Calculated properties

## Al4 Ba1 Se7 [Pc, no. 7]
HSE06+D3 results
formation energy per atom: -1.3 eV/atom